Simulation summary

- Ga5PAs3Sb (Imm2), (010) surface, 8.1 Å film: GGA-PBEsol surface energy γ 0.66 J m-2